DFT results

DFT-PBEsol predicts that tetragonal PtCo₃ [#123] has a density of states N(E) averaged over approximately E_F ± 0.4 eV of 1.116 states/eV per atom, a spin polarization P close to the Fermi level of -57.11 %, a G_VRH of 118.6 GPa, an aggregate Young's modulus Y (VRH) of 306.7 GPa, a C11 of 446.6 GPa and a C12 of 113.1 GPa.

DFT-PBEsol predicts that tetragonal GaIr₂W [#123] has a heat of formation of -0.39 eV atom⁻¹.

r2SCAN+D3(BJ) gives monoclinic Zr₂TeSeS₂ [#6] (1/1 superlattice) a heat of formation of -1.58 eV atom⁻¹.

r2SCAN+D3(BJ) predicts that TaNbS4 [P-6m2] (3 + 3 superlattice) has a cell volume per atom of 19.2 Å^3/atom.